Computed values

## V3MoAl intermetallic (P-1)
r2SCAN meta-GGA results
Bader volume averaged over V sites: 12.6 Å³
Bader volume averaged over Mo sites: 18.0 Å³
Bader volume averaged over Al sites: 14.6 Å³

## praseodymium silicide Pr5Si4 (P4_12_12)
r2SCAN meta-GGA results
E_f: -0.8 eV per atom

## Ta5Se2 (I4/mmm)
r2SCAN+rVV10 results
CIELAB lightness L*: 76
CIELAB red-green coordinate a*: -1
colour coordinate b*: 11
colour coordinate C* (CIELAB): 11

## Hf2MnAl intermetallic (P4/mmm)
r2SCAN meta-GGA results
Bader volume averaged over Hf sites: 15.6 Å³
Bader volume averaged over Mn sites: 17.4 Å³
Bader volume averaged over Al sites: 19.6 Å³